{"compound": "Ca₅LaMg₄", "space_group": "P4/mmm", "method": "r²SCAN", "modulus of rigidity [GPa]": 15.2, "modulus of elasticity [GPa]": 37.7, "Poisson's ratio": 0.24, "ρ_calc [g/cm3]": 2.17, "modulus of hydrostatic compression [GPa]": 24.5, "elastic anisotropy (universal index)": 1.9}
{"compound": "Sm₃InS₆", "space_group": "Pnnm", "method": "r²SCAN", "splitting of the top two valence bands [eV]": 0.00}
{"compound": "NbVWRu", "space_group": "F4̄3m", "method": "r²SCAN", "mean Nb Bader volume [Å^3]": 13.1, "mean V Bader volume [Å^3]": 10.1, "mean W Bader volume [Å^3]": 18.7, "mean Ru Bader volume [Å^3]": 18.4}
{"compound": "Cs2RbMn3Cl9", "space_group": "R-3m", "method": "r²SCAN+U+rVV10", "highest spin moment in any atom-centred sphere [μB]": 4.47}
{"compound": "FeSc₂TiO₆", "space_group": "P1", "method": "r²SCAN+U", "bulk modulus B [GPa]": 182}
{"compound": "TaS2", "space_group": "R-3m", "method": "r²SCAN+rVV10", "mean Ta Bader volume [Å^3]": 12.1, "mean S Bader volume [Å^3]": 23.5}
{"compound": "SnTaS₂", "space_group": "P6̄m2", "method": "r²SCAN", "centroid of the occupied S 3p PDOS (E_F = 0) [eV]": -4.19}
{"compound": "YCo₂Rh₂B₄", "space_group": "P4₂mc", "method": "r²SCAN", "product of resistivity and electron mean free path along the least favourable axis [×10⁻¹⁶ Ω m²]": 88.2}
{"compound": "Sr8MgCu2", "space_group": "C2/m", "method": "r²SCAN", "formation energy [eV atom⁻¹]": 0.06}
{"compound": "YScRuRh", "space_group": "P4mm", "method": "r²SCAN", "interband contribution to ε_2 at 0.5 eV": 61, "interband contribution to ε_2 at 0.75 eV": 39, "interband contribution to ε_2 at 1 eV": 22, "interband contribution to ε_2 at 1.25 eV": 19, "interband contribution to ε_2 at 1.5 eV": 14, "interband contribution to ε_2 at 2 eV": 11}
{"compound": "CeFe2F8", "space_group": "Cm", "method": "r²SCAN+U", "valence-band separation E_v1 − E_v2 within the VBM spin channel [eV]": 2.21, "energy separation between the spin-up and spin-down valence-band maxima [eV]": 0.43}
{"compound": "WNi₆Au", "space_group": "P4/mmm", "method": "r²SCAN", "mean Bader effective charge Q_B of W [e]": 0.89, "mean Bader effective charge Q_B of Ni [e]": -0.05, "mean Bader effective charge Q_B of Au [e]": -0.57}